Simulation summary

MgCoF₅ in C2/c, #15 by r²SCAN+U shifted to the HSE06 gap → E_onset (direct absorption, α = 1/μm) 4.57 eV, calculated E_onset − Eg 0.35 eV, E_onset (direct absorption, α = 10/μm) 4.99 eV, α_direct at λ = 589 nm 0.00 per μm, ideal solar cell efficiency η (thickness L = 0.5 μm, direct absorption) 0.0 %
CaCuF₅ in P2₁/c, #14 by r²SCAN shifted to the HSE06 gap → E_onset (direct absorption, α = 1/μm) 3.75 eV, calculated E_onset − Eg 0.08 eV, E_onset (direct absorption, α = 10/μm) 4.13 eV, α_direct at λ = 589 nm 0.00 per μm, ideal solar cell efficiency η (thickness L = 0.5 μm, direct absorption) 0.4 %
CaV₂O₆ in Pmn2₁, #31 by r²SCAN shifted to the HSE06 gap → E_onset (direct absorption, α = 1/μm) 4.43 eV, calculated E_onset − Eg 0.47 eV, E_onset (direct absorption, α = 10/μm) 4.65 eV, α_direct at λ = 589 nm 0.00 per μm, ideal solar cell efficiency η (thickness L = 0.5 μm, direct absorption) 0.0 %
C10H10Na2O8S2 in P21/c by r²SCAN+rVV10 shifted to the HSE06 gap → E_onset (direct absorption, α = 1/μm) 3.75 eV, calculated E_onset − Eg 0.00 eV, E_onset (direct absorption, α = 10/μm) 3.75 eV, α_direct at λ = 589 nm 0.00 per μm, ideal solar cell efficiency η (thickness L = 0.5 μm, direct absorption) 0.4 %
Tl₂VCl₅ in P4/mmm, #123 by r²SCAN+U+rVV10 shifted to the HSE06 gap → E_onset (direct absorption, α = 1/μm) 3.02 eV, calculated E_onset − Eg 0.16 eV, E_onset (direct absorption, α = 10/μm) 3.86 eV, α_direct at λ = 589 nm 0.00 per μm, ideal solar cell efficiency η (thickness L = 0.5 μm, direct absorption) 1.8 %
Cs₂AgNbS₄ in Fddd, #70 by r²SCAN+rVV10 shifted to the HSE06 gap → E_onset (direct absorption, α = 1/μm) 3.29 eV, calculated E_onset − Eg 0.11 eV, E_onset (direct absorption, α = 10/μm) 3.50 eV, α_direct at λ = 589 nm 0.00 per μm, ideal solar cell efficiency η (thickness L = 0.5 μm, direct absorption) 2.3 %
KPdF₅ in C2/c, #15 by r²SCAN shifted to the HSE06 gap → E_onset (direct absorption, α = 1/μm) 3.32 eV, calculated E_onset − Eg 0.58 eV, E_onset (direct absorption, α = 10/μm) 3.38 eV, α_direct at λ = 589 nm 0.00 per μm, ideal solar cell efficiency η (thickness L = 0.5 μm, direct absorption) 3.2 %
Eu₂Ta₂O₇Cl₂ in C2/m, #12 by r²SCAN shifted to the HSE06 gap → E_onset (direct absorption, α = 1/μm) 2.78 eV, calculated E_onset − Eg 0.01 eV, E_onset (direct absorption, α = 10/μm) 2.87 eV, α_direct at λ = 589 nm 0.00 per μm, ideal solar cell efficiency η (thickness L = 0.5 μm, direct absorption) 7.4 %
Hg9(AsO4)4 in R3c by r²SCAN shifted to the HSE06 gap → E_onset (direct absorption, α = 1/μm) 3.17 eV, calculated E_onset − Eg 0.11 eV, E_onset (direct absorption, α = 10/μm) 3.27 eV, α_direct at λ = 589 nm 0.00 per μm, ideal solar cell efficiency η (thickness L = 0.5 μm, direct absorption) 3.0 %
CsTlAg₂I₄ in I222, #23 by r²SCAN+rVV10 shifted to the HSE06 gap → E_onset (direct absorption, α = 1/μm) 3.45 eV, calculated E_onset − Eg 0.27 eV, E_onset (direct absorption, α = 10/μm) 3.69 eV, α_direct at λ = 589 nm 0.00 per μm, ideal solar cell efficiency η (thickness L = 0.5 μm, direct absorption) 1.3 %
NaBiWMoO8 in I-4 by r²SCAN shifted to the HSE06 gap + spin-orbit coupling → E_onset (direct absorption, α = 1/μm) 3.93 eV, calculated E_onset − Eg 0.53 eV, E_onset (direct absorption, α = 10/μm) 3.95 eV, α_direct at λ = 589 nm 0.00 per μm, ideal solar cell efficiency η (thickness L = 0.5 μm, direct absorption) 0.0 %
MgZnHfO₄ in Imma, #74 by r²SCAN shifted to the HSE06 gap → E_onset (direct absorption, α = 1/μm) 5.11 eV, calculated E_onset − Eg 0.04 eV, E_onset (direct absorption, α = 10/μm) 6.18 eV, α_direct at λ = 589 nm 0.00 per μm, ideal solar cell efficiency η (thickness L = 0.5 μm, direct absorption) 0.0 %
Rb₃K₄LiCl₈ in C2/m, #12 by r²SCAN+rVV10 shifted to the HSE06 gap → E_onset (direct absorption, α = 1/μm) 6.30 eV, calculated E_onset − Eg 0.02 eV, E_onset (direct absorption, α = 10/μm) 7.08 eV, α_direct at λ = 589 nm 0.00 per μm, ideal solar cell efficiency η (thickness L = 0.5 μm, direct absorption) 0.0 %
ScInO3 in Pnma by r²SCAN shifted to the HSE06 gap → E_onset (direct absorption, α = 1/μm) 4.88 eV, calculated E_onset − Eg 0.43 eV, E_onset (direct absorption, α = 10/μm) 5.70 eV, α_direct at λ = 589 nm 0.00 per μm, ideal solar cell efficiency η (thickness L = 0.5 μm, direct absorption) 0.0 %
Na₃B₆O₁₀Br in Pnma, #62 by r²SCAN shifted to the HSE06 gap → E_onset (direct absorption, α = 1/μm) 6.26 eV, calculated E_onset − Eg 0.10 eV, E_onset (direct absorption, α = 10/μm) 7.27 eV, α_direct at λ = 589 nm 0.00 per μm, ideal solar cell efficiency η (thickness L = 0.5 μm, direct absorption) 0.0 %
RaHCl in P4/nmm, #129 by r²SCAN+rVV10 shifted to the HSE06 gap → E_onset (direct absorption, α = 1/μm) 5.19 eV, calculated E_onset − Eg 0.57 eV, E_onset (direct absorption, α = 10/μm) 5.84 eV, α_direct at λ = 589 nm 0.00 per μm, ideal solar cell efficiency η (thickness L = 0.5 μm, direct absorption) 0.0 %
RbNa₂NpO₅ in Immm, #71 by r²SCAN shifted to the HSE06 gap + spin-orbit coupling → E_onset (direct absorption, α = 1/μm) 2.94 eV, calculated E_onset − Eg 0.20 eV, E_onset (direct absorption, α = 10/μm) 4.20 eV, α_direct at λ = 589 nm 0.00 per μm, ideal solar cell efficiency η (thickness L = 0.5 μm, direct absorption) 4.9 %
Rb₂CoCl₄ in Pnma, #62 by r²SCAN+U+rVV10 shifted to the HSE06 gap → E_onset (direct absorption, α = 1/μm) 4.64 eV, calculated E_onset − Eg 0.09 eV, E_onset (direct absorption, α = 10/μm) 4.88 eV, α_direct at λ = 589 nm 0.00 per μm, ideal solar cell efficiency η (thickness L = 0.5 μm, direct absorption) 0.0 %
Sr₂CuCrO₃S in P4/nmm, #129 by r²SCAN shifted to the HSE06 gap → E_onset (direct absorption, α = 1/μm) 2.99 eV, calculated E_onset − Eg 0.08 eV, E_onset (direct absorption, α = 10/μm) 3.86 eV, α_direct at λ = 589 nm 0.00 per μm, ideal solar cell efficiency η (thickness L = 0.5 μm, direct absorption) 4.4 %
Ba₃TiSn₂O₉ in P3̄m1, #164 by r²SCAN shifted to the HSE06 gap → E_onset (direct absorption, α = 1/μm) 4.64 eV, calculated E_onset − Eg 0.31 eV, E_onset (direct absorption, α = 10/μm) 4.81 eV, α_direct at λ = 589 nm 0.00 per μm, ideal solar cell efficiency η (thickness L = 0.5 μm, direct absorption) 0.0 %
Mn₂SnF₆ in C2/m, #12 by r²SCAN+U shifted to the HSE06 gap → E_onset (direct absorption, α = 1/μm) 4.27 eV, calculated E_onset − Eg 0.16 eV, E_onset (direct absorption, α = 10/μm) 5.43 eV, α_direct at λ = 589 nm 0.00 per μm, ideal solar cell efficiency η (thickness L = 0.5 μm, direct absorption) 0.0 %
C₁₉H₁₆N₂O₂ in P1̄, #2 by r²SCAN+rVV10 shifted to the HSE06 gap → E_onset (direct absorption, α = 1/μm) 3.52 eV, calculated E_onset − Eg 0.04 eV, E_onset (direct absorption, α = 10/μm) 3.73 eV, α_direct at λ = 589 nm 0.00 per μm, ideal solar cell efficiency η (thickness L = 0.5 μm, direct absorption) 1.2 %
Cs5NbS4Br2 in Amm2 by r²SCAN+rVV10 shifted to the HSE06 gap → E_onset (direct absorption, α = 1/μm) 3.70 eV, calculated E_onset − Eg 0.08 eV, E_onset (direct absorption, α = 10/μm) 3.77 eV, α_direct at λ = 589 nm 0.00 per μm, ideal solar cell efficiency η (thickness L = 0.5 μm, direct absorption) 0.6 %
C₇H₉NO in P2₁/c, #14 by r²SCAN+rVV10 shifted to the HSE06 gap → E_onset (direct absorption, α = 1/μm) 4.22 eV, calculated E_onset − Eg 0.17 eV, E_onset (direct absorption, α = 10/μm) 4.45 eV, α_direct at λ = 589 nm 0.00 per μm, ideal solar cell efficiency η (thickness L = 0.5 μm, direct absorption) 0.0 %
C20H24As2Cl2O4S4 in P-1 by r²SCAN+rVV10 shifted to the HSE06 gap → E_onset (direct absorption, α = 1/μm) 3.31 eV, calculated E_onset − Eg 0.05 eV, E_onset (direct absorption, α = 10/μm) 3.89 eV, α_direct at λ = 589 nm 0.00 per μm, ideal solar cell efficiency η (thickness L = 0.5 μm, direct absorption) 2.0 %
K2NiSnO4 in C2 by r²SCAN+U shifted to the HSE06 gap → E_onset (direct absorption, α = 1/μm) 3.09 eV, calculated E_onset − Eg 0.12 eV, E_onset (direct absorption, α = 10/μm) 4.32 eV, α_direct at λ = 589 nm 0.00 per μm, ideal solar cell efficiency η (thickness L = 0.5 μm, direct absorption) 3.4 %
MnGaAlSe4 in I-4 by r²SCAN+rVV10 shifted to the HSE06 gap → E_onset (direct absorption, α = 1/μm) 3.28 eV, calculated E_onset − Eg 0.17 eV, E_onset (direct absorption, α = 10/μm) 3.57 eV, α_direct at λ = 589 nm 0.00 per μm, ideal solar cell efficiency η (thickness L = 0.5 μm, direct absorption) 2.5 %
Pb₃P₄O₁₃ in P1̄, #2 by r²SCAN shifted to the HSE06 gap → E_onset (direct absorption, α = 1/μm) 5.66 eV, calculated E_onset − Eg 0.20 eV, E_onset (direct absorption, α = 10/μm) 6.06 eV, α_direct at λ = 589 nm 0.00 per μm, ideal solar cell efficiency η (thickness L = 0.5 μm, direct absorption) 0.0 %
C15H14BrN3O4 in P21 by r²SCAN+rVV10 shifted to the HSE06 gap → E_onset (direct absorption, α = 1/μm) 3.36 eV, calculated E_onset − Eg 0.01 eV, E_onset (direct absorption, α = 10/μm) 3.43 eV, α_direct at λ = 589 nm 0.00 per μm, ideal solar cell efficiency η (thickness L = 0.5 μm, direct absorption) 1.5 %
CsKPtH2 in R3m by r²SCAN+rVV10 shifted to the HSE06 gap → E_onset (direct absorption, α = 1/μm) 3.40 eV, calculated E_onset − Eg 0.17 eV, E_onset (direct absorption, α = 10/μm) 3.53 eV, α_direct at λ = 589 nm 0.00 per μm, ideal solar cell efficiency η (thickness L = 0.5 μm, direct absorption) 1.6 %
C5H6ClCrNO3 in Cc by r²SCAN+rVV10 shifted to the HSE06 gap → E_onset (direct absorption, α = 1/μm) 4.22 eV, calculated E_onset − Eg 0.00 eV, E_onset (direct absorption, α = 10/μm) 4.26 eV, α_direct at λ = 589 nm 0.00 per μm, ideal solar cell efficiency η (thickness L = 0.5 μm, direct absorption) 0.0 %
ScHBr₂ in R3m, #160 by r²SCAN+rVV10 shifted to the HSE06 gap → E_onset (direct absorption, α = 1/μm) 3.71 eV, calculated E_onset − Eg 0.18 eV, E_onset (direct absorption, α = 10/μm) 3.84 eV, α_direct at λ = 589 nm 0.00 per μm, ideal solar cell efficiency η (thickness L = 0.5 μm, direct absorption) 0.5 %